First-principles data

amorphous SiO₂ with 4.1 OH groups/nm², C atom (in a molecule with no bond to the surface; bonded to H, 2 C and Hf; one of 8 alike) of intact adsorbed Hf(MeCp)2Me(OMe), adsorbate coverage of 0.69 per nm² by HSE06 ΔSCF on r²SCAN+rVV10 geometries (remark: its lab check passed, but had no case like this; one small patch, and a learned potential made the glass; the surface is metastable, as it has a lower form) → C 1s binding energy (referenced to the vacuum level of the adsorbate-free surface, calibrated to one measured line) 290.08 eV